Compound & Symmetry & Functional & Remark & Formation energy per atom [eV/atom] \\
\hline
Y$_2$STeH$_2$ & P$\bar{3}$m1, #164 & MS1 & - & -1.4 \\
NbRh2Zn & I4/mmm & r²SCAN & - & -0.6 \\
PdGeS$_2$Se & C2/m, #12 & revTPSS & doubtful: it includes the strain energy of another functional's geometry & -0.3 \\
2H-WSSe & - & rev-vdW-DF2 & - & -0.5 \\